DFT results

* cubic rocksalt (B1) ZnO doped with indium on 8.33% of the cation sites, charge-balanced by vacancies on 4.17% of the cation sites, 0 GPa, Zn42In4O48 quasirandom supercell, single configuration: r2SCAN+rVV10 In effective coordination number 5.9, mean bond distance of In to its bonded neighbours 2.164 angstrom, Zn effective coordination number 5.8, mean bond distance of Zn to its bonded neighbours 2.122 angstrom, O effective coordination number 5.6, mean bond distance of O to its bonded neighbours 2.128 angstrom
* antipolar Pbca-ZrO2 with 6.25% of the host cations replaced by indium and 1.56% of the oxygen sites left vacant to compensate, in-plane cell vectors of the polar phase's (001) plane scaled by -2% biaxial strain, own orientation of lowest energy, one special quasi-random Zr30In2O63 cell: r2SCAN+rVV10 In effective coordination number 6.3, mean bond distance of In to its bonded neighbours 2.185 angstrom, Zr effective coordination number 6.7, mean bond distance of Zr to its bonded neighbours 2.146 angstrom, O effective coordination number 3.4, mean bond distance of O to its bonded neighbours 2.146 angstrom
* TiO2:In,Mo (rutile, 2 In_Ti + 1 Mo_Ti in 16 f.u.), lowest-energy configuration found, zero stress, space group P1: r2SCAN+rVV10 (remark: not checked against measurements; the rutile cell can't hold a distortion that may lower it) effective coordination number (ECoN) of In 6, greatest distance of any In atom from its ideal site 0.08 angstrom, average Mo–ligand bond length 1.885 angstrom, length of the shortest bond to any molybdenum atom 1.813 angstrom, effective coordination number (ECoN) of Mo 5.4, greatest distance of any Mo atom from its ideal site 0.16 angstrom